First-principles data

- GaInO4Zn [P2/m], silicon substitutional on gallium next to antisite zinc on the gallium sublattice, Ga and Zn ordered in rows, charge 0, atom: Si with 4 O at 1.64 to 1.68 Å, part of the defect: PBEsol ΔSCF on r²SCAN geometries (remark: such values missed their lab check; the frozen core may make Si's shifts 10 to 20% too large) Si 2p binding energy minus that of silicon substituting for gallium in charge state +1 -0.48 eV
- zinc-blende ZnS(110), with one H2S for each top Zn, a third of them split into SH and H, surface S atom (bonded to 2 H and Zn; donating 2 H bonds to S; 0.1 Å below the surface's top heavy atom; one of 4 alike): HSE06 ΔSCF on r²SCAN+rVV10 geometries (remark: its lab check passed, but had no case like this; the surface is metastable, as it has a lower form) S 2p3/2 BE (vs. E_vac, one-point calibration to experiment) 168.55 eV, S 2p3/2 chemical shift referenced to the substrate's own S 2p3/2 line 2.19 eV
- phosphosilicate glass (P/Si molar ratio 0.125, simulated as Si32P4O74), reaction P=O + HF → P(F)-OH of one molecule with one P=O bond, one typical site, bond length 1.45 Å, first shell of attacked P: O at 1.45, 1.55, 1.55, 1.59 Å, first shell of double-bonded O: 1 P: r²SCAN on r²SCAN+rVV10 geometries (remark: barely checked against measurements; the glass is a bond-switching model; probably about 0.2 eV too low, to judge by coupled cluster on molecules) energy of the activated complex relative to the free gas and the bare glass 0.67 eV, energy barrier relative to the most stable pre-reaction complex at the bond 1.27 eV
- N(CH3)4⁺-assisted Si–Ge cleavage by aqueous OH⁻ in the SiH2(GeH3)-GeH3 model of SiGe, reactants plus 3 explicit H2O, preformed etchant complex conc. 1 M, associative mechanism: PBE0-D3(BJ)/SMD//B3LYP-D4 (remark: this method missed its lab check; a structure keeps a stray imaginary mode; the vibrations don't confirm a saddle; ωB97M-V's barriers for Ge and SiGe are far above those from measured etch rates) free energy of activation ΔG_act (25 °C, max. rise from reactants or any prior minimum) 50.7 kJ/mol, common logarithm of the transition-state theory (TST) rate per bond per second with 1 molar pre-associated etchant at 25 °C 3.9
- amorphous SiO2 with 4.1 Si-CH3 per nm², C atom (in a molecule with no bond to the surface; bonded to 3 H and N; one of 8 alike) of intact adsorbed Zr(NMe2)4, coverage 0.69 per nm²: PBEsol ΔSCF on r²SCAN+rVV10 geometries (remark: its lab check passed, but had no case like this; one small patch, and a learned potential made the glass) EB(C 1s) (adsorbate-free surface E_vac = 0, calibrated to one experimental line) 290.12 eV
- amorphous Ga-Zn oxide (Ga:Zn = 1:5), Zn atom (bonded to 3 O; to 4 O without the defect; 2.69 Å from the defect) at an O vacancy (charge +2; the missing O was bonded to 1 Ga and 3 Zn; nearest metals Zn at 2.3 Å, Zn at 2.4 Å, Ga at 2.7 Å, Zn at 2.7 Å and Zn at 3.2 Å): r2SCAN (remark: not checked against measurements; a learned potential made the glass; without the cell's charged background, about 0.2 eV higher per unit of positive charge; with the core hole its sign may differ) initial-state ΔBE(Zn 1s) vs. the Zn mean in the defect-free film 0.80 eV, defect-induced initial-state shift in the Zn 1s binding energy of the same atom 1.09 eV
- gallium zinc oxide (amorphous, 1 Ga per 2 Zn), Zn atom (bonded to 4 O at 1.94 to 2.04 Å), defect-free, melt-quenched sample 1: LAK on r²SCAN geometries (remark: such values missed their lab check; a learned potential made the glass) ⁶⁷Zn quadrupole coupling constant (C_Q) 15.0 MHz
- NH3 adsorbed on the Si-terminated Mo5Si3(110) surface: rev-vdW-DF2 shortest adsorbate-to-substrate N–Mo bond distance 2.31 Å, length of the N–H bond in the adsorbed state 1.03 Å
- indium zinc oxide (amorphous, 1 In per 3 Zn), Zn atom (bonded to 4 O; 3.73 Å from the defect) at interstitial H (charge -1; as a hydroxyl; nearest metals Zn at 2.2 Å, Zn at 2.3 Å, In at 2.5 Å, In at 2.6 Å and In at 2.6 Å): HSE06 on r²SCAN geometries (remark: such values missed their lab check; a learned potential made the glass; it may ionize in a larger cell; metals trap two of the electrons, and in HSE06 such forms are almost never as stable as charge +1; includes a lasting rearrangement of the glass) ⁶⁷Zn quadrupole coupling constant (C_Q) 20.7 MHz
- Sr5Ti4O13 member of the Ruddlesden-Popper homologous series, relaxed to zero stress: r²SCAN+rVV10 (remark: not checked against measurements) energy relative to 4 perovskite SrTiO3 + 1 rock-salt SrO -243.8 meV per formula unit
- gas-phase ligand exchange Pt(CH3)2(cod) + BH3 → PtH(CH3)(cod) + BH2CH3, cod: 1,5-cyclooctadiene: ωB97X-D3(BJ) Pt-H bond length in the first product (bond formed by the reaction) 1.59 Å, Mayer bond order of the new Pt-H bond in the first product 0.92, Hirshfeld charge q(Pt) in the first product 0.27 e, r(B–C) for the bond formed in the second product 1.56 Å, MBO(B–C) for the new bond in the second product 1.16, Hirshfeld charge of the boron atom in the second product 0.18 e
- clean (-111) face of HfO2 in the monoclinic phase, surface O atom (bonded to 2 Hf, and to Al of the adsorbate; level with the adsorbate-free surface's top heavy atom) beside intact adsorbed AlMe2Cl, adsorption density 0.76 nm⁻²: r²SCAN ΔSCF on r²SCAN+rVV10 geometries (remark: its lab check passed, but had no case like this) EB(O 1s) (adsorbate-free surface E_vac = 0, calibrated to one experimental line) 535.40 eV, O 1s chemical shift referenced to the substrate's own O 1s line -0.08 eV, initial-state part of BE(O 1s) − BE(substrate O 1s) -0.57 eV, final-state relaxation term in BE(O 1s) − BE(substrate O 1s) 0.49 eV
- the aqueous cleavage of the Si-H bond of SiH2F-H by water, 3 further explicit waters, in pure water, associative path: r²SCAN-D4/SMD//B3LYP-D4 (remark: this method missed its lab check) free energy of activation ΔG_act (25 °C, max. rise from reactants or any prior minimum) 51.7 kJ/mol, common logarithm of the transition-state theory (TST) rate per bond per second in pure water at 25 °C 3.7
- Ru (0001), bare, inhibitor layer of hexamethyldisilazane (bound by SiMe3(NHSiMe3) → Si2C6H18N* + ½ H2), slab cell with a surface area of 1.57 nm²: RPBE//r²SCAN+rVV10 (remark: r2SCAN+rVV10 missed its lab check on layers' densities and losses) reaction energy per additional molecule on increasing the coverage from 0 to 0.6 nm⁻² 1.08 eV, reaction energy per additional molecule on increasing the coverage from 0.6 to 1.3 nm⁻² 0.99 eV, reaction energy per additional molecule on increasing the coverage from 1.3 to 1.9 nm⁻² 1.48 eV
- gas-phase bond fission of HfCl2Br2 yielding HfClBr2 + Cl: B2GP-PLYP-D3(BJ)//ωB97X-D3(BJ) (remark: not checked against measurements) D_0 5.26 eV
- decomposition of SiI2OCH(CH3)2* into CH3CH(CH3)O* + SiI2* on the Si-terminated (021) facet of TiSi2 in the C49 structure (cell axes a < c < b): harmonic transition-state theory on optB88-vdW//rev-vdW-DF2 (remark: the same calculation in rev-vdW-DF2 missed its lab check on barriers) log10 of the forward rate coefficient in s⁻¹ at 200 °C 8.5, log10 of the forward rate coefficient in s⁻¹ at 300 °C 9.2, log10 of the forward rate coefficient in s⁻¹ at 400 °C 9.7
- isolated Co⁰–Tl⁰ atom pair, CM-frame energies, classical scattering off the repulsive wall of the lowest electronic state found: scalar-relativistic LDA (remark: not checked against measurements) σMT(E = 100 eV) 4.62 Å², σMT(E = 300 eV) 2.94 Å², σMT(E = 1000 eV) 1.65 Å², σMT(E = 3000 eV) 0.920 Å²
- first transition state in the aqueous cleavage of the Si-H bond of Si(OSiH3)3-H (a cluster model of silicon's native oxide) by H2F3⁻, 3 further explicit waters, etchant at 1 mol/L, associative path; at this point: Si-F forms and 2 H transfers: ωB97M-V/SMD//B3LYP-D4 WBI(Si–H_leaving) 0.83, net atomic charge of the silicon centre from intrinsic atomic orbitals 1.65 e, IAO-derived partial atomic charge on the H being displaced -0.21 e, WBI(Si–F, forming) 0.10
- β-Si3N4(0001) with 6.0 OH/nm² and 6.0 NH/nm², reaction N-H* + Hf(NMe2)4 → N-Hf(NMe2)3* + HNMe2 (Hf(NMe2)4 = tetrakis(dimethylamido)hafnium) at a full inhibitor layer of (dimethylamino)trimethylsilane (bound by SiMe3(NMe2) + H* → SiC3H9* + C2H7N; 2.0 per nm²), less one molecule per cell,, slab cell with a surface area of 1.50 nm²: r²SCAN+rVV10 (remark: an unconfirmed saddle; other bonds change too; the slab has a lower form) QTAIM charge of the reacting H atom at the transition state 0.49 e, QTAIM charge of the reacting Hf atom at the transition state 2.52 e
- C(110) [Fd-3m], 18.9 Å thick slab, stepped cleavage, 2.52 × 7.12 Å surface cell, C atom 1.05 Å below the topmost atom: r2SCAN Bader charge 0.01 e, minimum C-C distance 1.437 Å, atomic moment μat 0.10 Bohr magnetons
- monoclinic O2Zr [P2_1/c], native oxygen interstitial, charge 0, on the O site with 3 Zr at 2.05 to 2.16 Å, atom: O with 1 O at 1.48 Å and 3 Zr at 2.17 to 2.30 Å, bonded to the defect's own O: r²SCAN ΔSCF (remark: such values missed their lab check) ΔEB(O 1s) relative to the same site in the perfect lattice 2.69 eV, O 1s binding energy minus its site-averaged value in the defect-free lattice 2.46 eV, O 1s initial-state CLS vs. the equivalent site in defect-free bulk 2.57 eV, final-state contribution to the O 1s core-level shift relative to the same site in the perfect crystal 0.12 eV
- zinc-blende AlAs [F-43m], K on Al's site: r2SCAN shortest K–As bond length, q = +1 2.92 Å, K displacement from the ideal lattice site, charge state +1 1.24 Å, shortest K–As bond length, q = 0 2.89 Å, K displacement from the ideal lattice site, charge state 0 1.24 Å, shortest K–As bond length, q = -1 2.79 Å, K displacement from the ideal lattice site, charge state -1 0.97 Å
- a-Al2O3 (7.2 OH/nm²), reaction O-[C3H9Si]* + Mo(NtBu)2(NMe2)2 → O-Mo(NtBu)2(NMe2)* + [C3H9Si]NMe2 (Mo(NtBu)2(NMe2)2 = bis(tert-butylimido)bis(dimethylamido)molybdenum) at a full inhibitor layer of (dimethylamino)trimethylsilane (bound by SiMe3(NMe2) + H* → SiC3H9* + C2H7N; 2.7 per nm²), less one molecule per cell,, 1.11 nm² periodic slab, gas held at 10 Pa: transition-state theory on HSE06-D3(BJ)//r²SCAN+rVV10 (remark: not checked against measurements; crowded by its periodic images; one patch of a glass that a learned potential made; the slab has a lower form; with estimated vibrations) log10 of the rate constant from the adsorbed state in s⁻¹ at 250 °C -7.0
- IrSi [Pnma], one O atom captured by the Si monovacancy, oxygen with 2 Si and 1 Ir in its coordination shell: RPBE on rescaled r²SCAN geometries (remark: not checked against measurements) binding energy of interstitial oxygen to the vacancy excluding ZPE (positive for attraction) 1.20 eV, vacancy trap binding energy for the oxygen interstitial (attraction positive, r2SCAN ZPVE included) 1.23 eV